DFT results

formula; space group; case; functional; remark; result
WSi2; I4/mmm; dissolved Bi, rich limits set by the pure elements or spontaneous vacancies, ignoring other compounds; r²SCAN; "this method missed its lab check; may not be converged with the cell's size; this route is in doubt"; "equilibrium activation energy of diffusion by Si vacancies, from its most stable site (W-rich) 1.40 eV; equilibrium activation energy of diffusion by Si vacancies, from its most stable site (Si-rich) 1.87 eV"
RuSi; Pm-3m; Ti in solid solution, chemical potentials bounded by the elemental phases or spontaneous vacancy formation, competing compounds not considered; optB86b-vdW on r²SCAN geometries; the same calculation in r2SCAN missed its lab check; "equilibrium activation energy of diffusion by Si vacancies, from its most stable site (Ru-rich) 3.56 eV; equilibrium activation energy of diffusion by Si vacancies, from its most stable site (Si-rich) 4.16 eV"
NiSi2; Fm-3m; Zn in solid solution, chemical potentials bounded by the elemental phases or spontaneous vacancy formation, competing compounds not considered; r²SCAN; "this method missed its lab check; this route is in doubt"; "equilibrium activation energy of diffusion by Si vacancies, from its most stable site (Ni-rich) 1.56 eV; equilibrium activation energy of diffusion by Si vacancies, from its most stable site (Si-rich) 1.73 eV"
TiSi2; Cmcm; Ge in solid solution, chemical potentials bounded by the elemental phases or spontaneous vacancy formation, competing compounds not considered; optB86b-vdW on r²SCAN geometries; the same calculation in r2SCAN missed its lab check; "equilibrium activation energy of diffusion by Si vacancies, from its most stable site (Ti-rich) 0.67 eV; equilibrium activation energy of diffusion by Si vacancies, from its most stable site (Si-rich) 1.52 eV"
RhSi; Pnma; dissolved Sb, rich limits set by the pure elements or spontaneous vacancies, ignoring other compounds; RPBE on r²SCAN geometries; the same calculation in r2SCAN missed its lab check; "equilibrium activation energy of diffusion by Si vacancies, from its most stable site (Rh-rich) 2.25 eV; equilibrium activation energy of diffusion by Si vacancies, from its most stable site (Si-rich) 3.83 eV"
ZrSi2; Cmcm; dissolved Rh, rich limits set by the pure elements or spontaneous vacancies, ignoring other compounds; PBEsol on r²SCAN geometries; the same calculation in r2SCAN missed its lab check; "equilibrium activation energy of diffusion by Si vacancies, from its most stable site (Zr-rich) 1.76 eV; equilibrium activation energy of diffusion by Si vacancies, from its most stable site (Si-rich) 3.79 eV"
CoSi2; Fm-3m; dissolved Cd, rich limits set by the pure elements or spontaneous vacancies, ignoring other compounds; optB86b-vdW on r²SCAN geometries; "the same calculation in r2SCAN missed its lab check; this route is in doubt"; "equilibrium activation energy of diffusion by Si vacancies, from its most stable site (Co-rich) 2.29 eV; equilibrium activation energy of diffusion by Si vacancies, from its most stable site (Si-rich) 2.96 eV"